Computed values

| formula | space group | system | method | remark | result |
|---|---|---|---|---|---|
| aqueous reaction with reactants HCl and Si(NH₂)(NHSiH₃)₃ and products NH₃ and SiCl(NHSiH₃)₃ | - | undissociated species, c = 1 mol/L, pure H2O as implicit solvent only | ωB97M-V/SMD//B3LYP-D4 | checked against only a few measurements | Gibbs energy of reaction at 25 °C -48.2 kJ/mol; electronic energy of reaction -52.7 kJ/mol |
| gas-phase reaction Si(CH3)3(N(CH3)2) + Si(OCH3)(OSiH3)3 → Si(CH3)3(OSi(OSiH3)3) + N(CH3)3 | - | second reactant: a molecular model of a methoxy group; surface modeled: silica | transition-state theory with Eckart tunneling on PW6B95-D3(BJ)//ωB97X-D3(BJ) | not checked against measurements | log10 of the rate constant in cm³ molecule⁻¹ s⁻¹ (100 °C, high-pressure limit) -53.9; log10 of the rate constant in cm³ molecule⁻¹ s⁻¹ (200 °C, high-pressure limit) -46.3; log10 of the rate constant in cm³ molecule⁻¹ s⁻¹ (300 °C, high-pressure limit) -41.3; log10 of the rate constant in cm³ molecule⁻¹ s⁻¹ (400 °C, high-pressure limit) -37.7 |
| freestanding MgO thin film with (210) surfaces and 19 cation layers derived from the Fm-3m rocksalt structure | - | clean surface | r2SCAN+rVV10 | not checked against measurements | spacing between cation layers 1 and 2 (counted from the surface, mean of both faces) 0.956 Å; spacing between cation layers 2 and 3 (counted from the surface, mean of both faces) 0.731 Å; spacing between cation layers 3 and 4 (counted from the surface, mean of both faces) 1.084 Å; spacing between cation layers 4 and 5 (counted from the surface, mean of both faces) 0.909 Å; spacing between cation layers 5 and 6 (counted from the surface, mean of both faces) 0.929 Å; spacing between cation layers 6 and 7 (counted from the surface, mean of both faces) 0.943 Å |
| HfSi | Pnma | vacant silicon site | DFT-PBEsol | the same calculation in r2SCAN missed its lab check on diffusion in compounds | effective formation energy (stoichiometric crystal at 300 °C) 2.34 eV |